Zn3CdMgTe5 (Imm2)
functional: DFT (r2SCAN)
electron band mass: 0.13 m_0

W4ZrHf (F-43m)
functional: optB88-vdW
calculated band gap E_g: 0.00 eV

CoC4N2H4Cl2, P at the C position (P_C) in a sheet, 1 out of 8
functional: r2SCAN+rVV10
remark: doubtful
ionization potential: 5.23 eV

Ag3Pd (Pmmn)
functional: hybrid DFT (HSE06)
remark: doubtful: it includes the strain energy of another functional's geometry
enthalpy of formation: -0.10 eV/atom

(001)-oriented CuLaGe2 surface (Cmcm), t_film = 6.3 Å
functional: DFT (r2SCAN)
D(E) averaged from about 0.2 eV below to about 0.2 eV above E_F: 0.655 states/eV per atom

SrBa2TeO6 (R-3), Na at the Ba position (Na_Ba), 1 out of 8
functional: TM
calculated largest eigenvalue gap in the neighborhood of the Fermi level: 3.648 eV
calculated occupied-unoccupied gap: 0.000 eV

Sc4Ru3Si (P4/mmm), (110) surface, 9.1 Å film
functional: DFT (PBEsol)
D(E) averaged from about 0.2 eV below to about 0.2 eV above E_F: 0.811 states/eV per atom

Ga2AlNP2 (I-4m2), (100) surface, 5.5 Å film
functional: r2SCAN+D3(BJ)
E_surf: 1.22 J/m²

CdAl17Mn6Si2 (Cm)
functional: r2SCAN+rVV10
calculated occupied-unoccupied gap: 0.000 eV

SnGeC2 (P-4m2)
functional: hybrid DFT (HSE06)
volume per atom: 13.8 Å^3/atom

NiPt2Ta (Pmmn)
functional: HSEsol+SOC
D(E) averaged from about 0.2 eV below to about 0.2 eV above E_F: 0.346 states/eV per atom

AgAlO2 (P63/mmc), Pt substituting for Al, 1 in 8
functional: BEEF-vdW
remark: doubtful
total magnetization of the cell: 0.187 Bohr magnetons
largest local spin magnetic moment μ_spin: 0.084 Bohr magnetons

AlCr3Nb2 (R-3m), neutral Nb-on-Cr antisite (Nb_Cr), 24 atoms/cell
functional: DFT (r2SCAN)
D(E) averaged from about 0.4 eV below to about 0.4 eV above E_F: 0.597 states/eV per atom

AlIn2Sc5 (I4/mmm)
functional: hybrid DFT (HSE06)
D(E) averaged from about 0.4 eV below to about 0.4 eV above E_F: 0.753 states/eV per atom

SnTaS4 (C2/m), atomically thin sheet, 2 ML
functional: rev-vdW-DF2
remark: doubtful
work function: 5.96 eV

Cd7SnS2Se6 (P1), neutral Se-on-S antisite (next to 6 Cd), 32-atom cell, from the pure elements
functional: DFT (r2SCAN)
E_f: 0.13 eV